Calculated properties

crystal; symmetry; case; theory; remark; result
YPd2Al; P63/mmc; -; LAK; -; electronic density of states near the Fermi level (within about 0.4 eV) 0.523 states/eV per atom
HfNbRh6; P4/mmm; -; HSE12s; -; electronic density of states near the Fermi level (within about 0.4 eV) 0.454 states/eV per atom
HfZr5NbN7; R3m; neutral Zr vacancy (site 1 of 5), 42-atom cell; HSE06; -; electronic density of states near the Fermi level (within about 0.4 eV) 0.257 states/eV per atom
Y2CrFe; R3m, #160; vanadium at the chromium position, substituted fraction x = 1/7; HSEsol; -; electronic density of states near the Fermi level (within about 0.4 eV) 0.790 states/eV per atom
Ca2YCu4Ge4; C2/m; Sr substituting for Ca, 1 in 6; SOGGA11; -; electronic density of states near the Fermi level (within about 0.4 eV) 0.419 states/eV per atom
Sc2PdPt8Bi; I4/mmm; far pair; HISS; -; electronic density of states near the Fermi level (within about 0.4 eV) 0.380 states/eV per atom
Al2B3As3Sb2; C2, #5; Sn_Al defect (site 2 of 2), substituted fraction x = 1/10; HSE12; -; electronic density of states near the Fermi level (within about 0.4 eV) 0.170 states/eV per atom
MnFe2Al; F-43m; neutral Fe vacancy (next to 4 Al and 4 Fe), 32-atom cell; PBEsol; doubtful; "electronic density of states near the Fermi level (within about 0.4 eV) 0.893 states/eV per atom; DOS spin polarization near EF 9.63 %; net magnetic moment of the simulation cell (spin only) 13.89 Bohr magnetons; maximum atom-resolved spin moment 2.289 Bohr magnetons"
Cs2NbClI5; I4mm, #107; -; HISS; -; electronic density of states near the Fermi level (within about 0.4 eV) 0.286 states/eV per atom
gamma′-TiCo3; -; Pb_Ti defect, substituted fraction x = 1/8; r2SCAN; doubtful; "electronic density of states near the Fermi level (within about 0.4 eV) 0.829 states/eV per atom; DOS spin polarization near EF -75.99 %; net magnetic moment of the simulation cell (spin only) 23.17 Bohr magnetons; maximum atom-resolved spin moment 1.344 Bohr magnetons"
Ti2Pt; I4/mmm, #139; neutral O_i defect, 27-atom host supercell; PBEsol; -; electronic density of states near the Fermi level (within about 0.4 eV) 0.724 states/eV per atom
Hf6ZrC3N4; C2/m, #12; neutral C_i defect, 42-atom host supercell; PBEsol; -; electronic density of states near the Fermi level (within about 0.4 eV) 0.245 states/eV per atom
Ba4Ag3Ga; Pmm2, #25; neutral Vac_Ag defect (site 1 of 3), 32-atom host supercell; vdW-DF-C09; -; electronic density of states near the Fermi level (within about 0.4 eV) 0.786 states/eV per atom
PdNiIn2Bi; P3m1, #156; neutral Ni_i defect, 30-atom host supercell; r2SCAN; -; electronic density of states near the Fermi level (within about 0.4 eV) 0.469 states/eV per atom
Hf6O; P-31m, #162; neutral H_i defect, 28-atom host supercell; r2SCAN; -; electronic density of states near the Fermi level (within about 0.4 eV) 0.566 states/eV per atom
NiAu5Cu6; Cmmm, #65; neutral Vac_Au defect (site 3 of 3), 36-atom host supercell; PBEsol; -; electronic density of states near the Fermi level (within about 0.4 eV) 0.366 states/eV per atom
Ti2NbPd8; C2/m, #12; -; WC; -; electronic density of states near the Fermi level (within about 0.4 eV) 0.585 states/eV per atom
In5S8; I-4m2, #119; Cd_In defect (4-fold site), substituted fraction x = 1/10; r2SCAN; -; electronic density of states near the Fermi level (within about 0.4 eV) 0.818 states/eV per atom
LaAg5; F-43m, #216; neutral B_i defect, 24-atom host supercell; WC; -; electronic density of states near the Fermi level (within about 0.4 eV) 0.469 states/eV per atom
CaPtZnAl2; I4mm, #107; -; r2SCAN+SOC; -; electronic density of states near the Fermi level (within about 0.4 eV) 0.457 states/eV per atom
Sc3P2; Pnma, #62; -; MS-B86bl; -; electronic density of states near the Fermi level (within about 0.4 eV) 0.677 states/eV per atom
Y2NiZn7; P-4m2, #115; neutral Zn_i defect, 30-atom host supercell; HISS; -; electronic density of states near the Fermi level (within about 0.4 eV) 0.406 states/eV per atom
La2Pd2PAsO2; P4mm; -; vdW-DF2; -; electronic density of states near the Fermi level (within about 0.4 eV) 0.421 states/eV per atom
NbMo5PtAg; Pmm2, #25; neutral Mo_Nb defect, 32-atom host supercell; r2SCAN; -; electronic density of states near the Fermi level (within about 0.4 eV) 0.943 states/eV per atom